ClCsI$_2$ [R$\bar{3}$m] | r²SCAN+D3(BJ)-ATM | one-third of the trace of the high-frequency dielectric tensor 4.461 | mean long-wavelength refractive index 2.112
Ru4As6BiP [Cm] | DFT-PBEsol | average volume per atom 17.0 Å³/atom
Au$_2$Cs$_2$Te$_4$Th [C2/m] | PET-MAD-S 1.6 (machine-learned potential) (remark: without LO-TO splitting) | highest Γ-point phonon frequency 155 cm-1
NbAuPd [Cmme] | DFT-r2SCAN | E$_{form}$ -0.15 eV atom⁻¹
GeTi [Cmcm] | HSEsol | average volume per atom 15.4 Å³/atom
Cd4HgS4Se [R3m] | DFT-r2SCAN | lowest q = 0 optical phonon frequency ν$_{opt}$ (minus sign if imaginary) 19.32 cm-1 | lattice thermal conductivity (κ$_{xx}$ + κ$_{yy}$ + κ$_{zz}$)/3 at 300 K 1.979 W/mK | in-plane (⊥ c) lattice thermal conductivity at 300 K 2.539 W/mK | direction-averaged lattice contribution to the thermal conductivity at 300 K with every element isotopically pure 2.027 W/mK
Co2CrSe4 [P-42m] | DFT-HSE06 (remark: doubtful) | largest on-site spin moment 2.348 μB
BeCu2GeTe3Se [P1] | DFT-r2SCAN | average volume per atom 24.2 Å³/atom
ZrAuIn [F-43m] | DFT (LDA) | E$_{form}$ -0.58 eV atom⁻¹
Co$_7$Ti [Fm$\bar{3}$m] | DFT-PBEsol | K$_0$ 219 GPa
cobalt monogermanide (CoGe) [Pnma], (010) in-plane biaxial strain of -2% | DFT-r2SCAN | lowest q = 0 optical phonon frequency ν$_{opt}$ (minus sign if imaginary) 111.4 cm-1
AlInP$_2$ [P3m1], -2.25% uniaxial strain parallel to [0001] | DFT-PBEsol | strain energy E$_s$ 4.921 meV per atom | uniaxial normal stress (compression negative) -3.046 GPa
Sr6SnSiO2 [Fm-3m] | optPBE-vdW | E$_{form}$ -1.55 eV atom⁻¹
rubidium tellurite (Rb$_2$TeO$_3$) [P321], in the Cs$_2$TeO$_3$ lattice | DFT-r2SCAN | calculated direct gap E$_g$,dir 4.063 eV
CoCuHf$_2$ [Fm$\bar{3}$m] | HLE17 | N(E) within ~0.2 eV of E$_F$ 0.978 states/eV per atom | mean Fermi velocity ⟨v$_F$⟩ 2.876 10⁵ m/s
Pb3SiGe4 [Pmm2] | DFT-PBEsol | calculated electronic band gap 0.00 eV